Computed values

Crystal, Symmetry, Functional, Result
Hf2AgZn6, P6/mmm, r²SCAN, Hf 5d PDOS at EF (states/eV/Hf atom) 1.31; Ag 4d PDOS at EF (states/eV/Ag atom) 0.036; Zn 3d PDOS at EF (states/eV/Zn atom) 0.016
CrNi6Rh2, C2/m, r²SCAN, Cr 3d PDOS at EF (states/eV/Cr atom) 1.17; Ni 3d PDOS at EF (states/eV/Ni atom) 1.20; Rh 4d PDOS at EF (states/eV/Rh atom) 0.76
La5Co2Cu5, C2/m, r²SCAN, La 5d PDOS at EF (states/eV/La atom) 1.07; La 4f PDOS at EF (states/eV/La atom) 0.099; Co 3d PDOS at EF (states/eV/Co atom) 0.74; Cu 3d PDOS at EF (states/eV/Cu atom) 0.10
Ce2UOs3, R-3m, r²SCAN, Ce 5d PDOS at EF (states/eV/Ce atom) 0.31; Ce 4f PDOS at EF (states/eV/Ce atom) 1.39; U 6d PDOS at EF (states/eV/U atom) 0.44; U 5f PDOS at EF (states/eV/U atom) 1.35; Os 5d PDOS at EF (states/eV/Os atom) 0.19
V2Rh3Pt3, Pm, r²SCAN, V 3d PDOS at EF (states/eV/V atom) 0.80; Rh 4d PDOS at EF (states/eV/Rh atom) 0.95; Pt 5d PDOS at EF (states/eV/Pt atom) 0.64
Ca2Rh3PtSb4, P-4m2, r²SCAN, Ca 3d PDOS at EF (states/eV/Ca atom) 0.32; Rh 4d PDOS at EF (states/eV/Rh atom) 0.60; Pt 5d PDOS at EF (states/eV/Pt atom) 0.41; Sb 5s PDOS at EF (states/eV/Sb atom) 0.051; Sb 5p PDOS at EF (states/eV/Sb atom) 0.39
Ti4Ir7Si6, Im-3m, r²SCAN, Ti 3d PDOS at EF (states/eV/Ti atom) 0.74; Ir 5d PDOS at EF (states/eV/Ir atom) 0.17; Si 3p PDOS at EF (states/eV/Si atom) 0.068
YbZn2, Imma, r²SCAN, Yb 5d PDOS at EF (states/eV/Yb atom) 0.86; Yb 4f PDOS at EF (states/eV/Yb atom) 1.01; Zn 3d PDOS at EF (states/eV/Zn atom) 0.008
TiCrPt6, P4/mmm, r²SCAN, Ti 3d PDOS at EF (states/eV/Ti atom) 0.26; Cr 3d PDOS at EF (states/eV/Cr atom) 1.14; Pt 5d PDOS at EF (states/eV/Pt atom) 0.80
CaYPt2, Pmn21, r²SCAN, Ca 3d PDOS at EF (states/eV/Ca atom) 0.23; Y 4d PDOS at EF (states/eV/Y atom) 0.42; Pt 5d PDOS at EF (states/eV/Pt atom) 0.091
Ca2Pt4GaGe3, P-4m2, r²SCAN, Ca 3d PDOS at EF (states/eV/Ca atom) 0.39; Pt 5d PDOS at EF (states/eV/Pt atom) 0.45; Ga 4s PDOS at EF (states/eV/Ga atom) 0.047; Ga 4p PDOS at EF (states/eV/Ga atom) 0.42; Ge 4s PDOS at EF (states/eV/Ge atom) 0.039; Ge 4p PDOS at EF (states/eV/Ge atom) 0.49
Y4Mo2Si3C3, C2/c, r²SCAN, Y 4d PDOS at EF (states/eV/Y atom) 0.39; Mo 4d PDOS at EF (states/eV/Mo atom) 0.67; Si 3p PDOS at EF (states/eV/Si atom) 0.24; C 2p PDOS at EF (states/eV/C atom) 0.11
Sc3GeSe2, Immm, r²SCAN, Sc 3d PDOS at EF (states/eV/Sc atom) 0.53; Ge 4s PDOS at EF (states/eV/Ge atom) 0.003; Ge 4p PDOS at EF (states/eV/Ge atom) 0.091; Se 4p PDOS at EF (states/eV/Se atom) 0.049
Ir3Ge7, Im-3m, r²SCAN, Ir 5d PDOS at EF (states/eV/Ir atom) 0.042; Ge 4s PDOS at EF (states/eV/Ge atom) 0.014; Ge 4p PDOS at EF (states/eV/Ge atom) 0.056
Mn3RuS6, R-3, r²SCAN, Mn 3d PDOS at EF (states/eV/Mn atom) 0.29; Ru 4d PDOS at EF (states/eV/Ru atom) 0.60; S 3p PDOS at EF (states/eV/S atom) 0.32
V2MnFeIr2Al2, P-4m2, r²SCAN, V 3d PDOS at EF (states/eV/V atom) 0.43; Mn 3d PDOS at EF (states/eV/Mn atom) 0.18; Fe 3d PDOS at EF (states/eV/Fe atom) 0.35; Ir 5d PDOS at EF (states/eV/Ir atom) 0.14; Al 3p PDOS at EF (states/eV/Al atom) 0.049
CaPd2Si, Pnma, r²SCAN, Ca 3d PDOS at EF (states/eV/Ca atom) 0.25; Pd 4d PDOS at EF (states/eV/Pd atom) 0.20; Si 3p PDOS at EF (states/eV/Si atom) 0.52
Mg7In4, P-6m2, r²SCAN, In 5s PDOS at EF (states/eV/In atom) 0.059; In 5p PDOS at EF (states/eV/In atom) 0.44
CuGe13Si17P, Pm, r²SCAN, Cu 3d PDOS at EF (states/eV/Cu atom) 0.20; Ge 4s PDOS at EF (states/eV/Ge atom) 0.010; Ge 4p PDOS at EF (states/eV/Ge atom) 0.034; Si 3p PDOS at EF (states/eV/Si atom) 0.084; P 3p PDOS at EF (states/eV/P atom) 0.15
SrAg2Al2, P4/nmm, r²SCAN, Sr 4d PDOS at EF (states/eV/Sr atom) 0.58; Ag 4d PDOS at EF (states/eV/Ag atom) 0.064; Al 3p PDOS at EF (states/eV/Al atom) 0.63
Y3Pt3Al8, C2/m, r²SCAN, Y 4d PDOS at EF (states/eV/Y atom) 0.52; Pt 5d PDOS at EF (states/eV/Pt atom) 0.16; Al 3p PDOS at EF (states/eV/Al atom) 0.21
ZrZn11Al, C2/m, r²SCAN, Zr 4d PDOS at EF (states/eV/Zr atom) 1.17; Zn 3d PDOS at EF (states/eV/Zn atom) 0.007; Al 3p PDOS at EF (states/eV/Al atom) 0.20
Ca4RhO6, R-3c, r²SCAN, Ca 3d PDOS at EF (states/eV/Ca atom) 0.012; Rh 4d PDOS at EF (states/eV/Rh atom) 0.65; O 2p PDOS at EF (states/eV/O atom) 0.081
NiIr2Se4, Fd-3m, r²SCAN, Ni 3d PDOS at EF (states/eV/Ni atom) 1.12; Ir 5d PDOS at EF (states/eV/Ir atom) 0.46; Se 4p PDOS at EF (states/eV/Se atom) 0.36
TbMgCo4, F-43m, r²SCAN, Tb 5d PDOS at EF (states/eV/Tb atom) 0.44; Co 3d PDOS at EF (states/eV/Co atom) 1.33
Mg2Cu6P5, I4/mmm, r²SCAN, Cu 3d PDOS at EF (states/eV/Cu atom) 0.11; P 3p PDOS at EF (states/eV/P atom) 0.29
Sc3AuN, Imma, r²SCAN, Sc 3d PDOS at EF (states/eV/Sc atom) 0.96; Au 5d PDOS at EF (states/eV/Au atom) 0.074; N 2p PDOS at EF (states/eV/N atom) 0.037
ThSiTe, I4/mmm, r²SCAN+rVV10, Th 6d PDOS at EF (states/eV/Th atom) 0.074; Th 5f PDOS at EF (states/eV/Th atom) 0.12; Si 3p PDOS at EF (states/eV/Si atom) 0.26; Te 5s PDOS at EF (states/eV/Te atom) 0.003; Te 5p PDOS at EF (states/eV/Te atom) 0.11
Ag4Zn7Ga, P-3m1, r²SCAN, Ag 4d PDOS at EF (states/eV/Ag atom) 0.035; Zn 3d PDOS at EF (states/eV/Zn atom) 0.006; Ga 4s PDOS at EF (states/eV/Ga atom) 0.10; Ga 4p PDOS at EF (states/eV/Ga atom) 0.30
Y3Mg7, C2/m, r²SCAN, Y 4d PDOS at EF (states/eV/Y atom) 1.46
HfTaSe4, P2/m, r²SCAN+rVV10, Hf 5d PDOS at EF (states/eV/Hf atom) 0.40; Ta 5d PDOS at EF (states/eV/Ta atom) 1.03; Se 4p PDOS at EF (states/eV/Se atom) 0.12
AgAuBi, F-43m, r²SCAN, Ag 4d PDOS at EF (states/eV/Ag atom) 0.060; Au 5d PDOS at EF (states/eV/Au atom) 0.093; Bi 6s PDOS at EF (states/eV/Bi atom) 0.012; Bi 6p PDOS at EF (states/eV/Bi atom) 0.62